Calculated properties

- Cd2HgZnSe4 in P1, Cu substituting for Hg, 1 in 4: PET-OMat-S (machine-learned potential) energy of substitution 0.4 eV
- Ge$_5$SiN$_8$ in Pm, In$_\text{Ge}$ center (site 1 of 5), 1 in every 10 substituted: GGA-PBEsol energy of substitution 2.9 eV
- WGe$_2$ (tungsten digermanide) in Immm, Ti$_\text{W}$ center, +0.8% (100) epitaxial strain, dopant fraction 1/9: SevenNet-0 (machine-learned potential) energy of substitution -1.1 eV
- 1T-titanium disulphide, Bi$_\text{Ti}$ center, +1% (0001) epitaxial strain, dopant fraction 1/9: rev-vdW-DF2 energy of substitution 4.7 eV
- TaNbCo$_4$ in F$\bar{4}$3m, Zn$_\text{Co}$ center, 1 in every 16 substituted: GGA-PBE (remark: doubtful: it includes the strain energy of another functional's geometry) energy of substitution 0.0 eV
- Y$_4$P$_2$S$_3$ in P$\bar{6}$m2, I$_\text{S}$ center, 1 in every 9 substituted: MS2 (remark: doubtful: it includes the strain energy of another functional's geometry) energy of substitution 2.7 eV
- Hf$_5$C$_2$N$_3$ in C2/m, S$_\text{N}$ center (site 2 of 2), 1 in every 9 substituted: MACE-MPA-0 (machine-learned potential) energy of substitution 1.5 eV
- InBSb$_2$ in P$\bar{4}$m2, Sn$_\text{In}$ center, 1 in every 8 substituted: r²SCAN energy of substitution 0.8 eV
- ZrAl$_3$ (zirconium trialuminide) in C2/m, Hf$_\text{Zr}$ center, 1 in every 8 substituted: PET-OMAD-S (machine-learned potential) energy of substitution 0.4 eV
- SnSi$_3$Ge$_4$ in C2, Ga$_\text{Si}$ center (site 3 of 3), 1 in every 12 substituted: GGA-PBEsol energy of substitution 0.0 eV
- LiScS$_2$ in R$\bar{3}$m, Sb$_\text{S}$ center, 1 in every 14 substituted: GGA-PBEsol (remark: doubtful: it includes the strain energy of another functional's geometry) energy of substitution 4.0 eV
- NbMoS$_2$Se$_2$ in P3m1, Cl$_\text{Se}$ center (next to 3 Mo), 1 in every 8 substituted: rev-vdW-DF2 (remark: doubtful: it includes the strain energy of another functional's geometry) energy of substitution 0.1 eV
- ScInAl$_2$N$_4$ in I$\bar{4}$, Ge$_\text{In}$ center, 1 in every 4 substituted: PET-OMat-S (machine-learned potential) energy of substitution 0.1 eV
- ZnSiN$_2$ (zinc silicon nitride) in R3m, Ge$_\text{Si}$ center, 1 in every 7 substituted: optB88-vdW (remark: doubtful: it includes the strain energy of another functional's geometry) energy of substitution 2.0 eV
- InGaAlSb3 in P3m1, Zn substituting for In, under +1% of biaxial strain in the (0001) plane (on the ordered crystal's own axes), 1 in 4: GGA-PBE energy of substitution 0.3 eV
- Pd$_3$P$_2$S$_8$ (palladium thiophosphate) in P$\bar{3}$m1, Si$_\text{P}$ center, 1 in every 4 substituted: r²SCAN+D3(BJ) energy of substitution 0.0 eV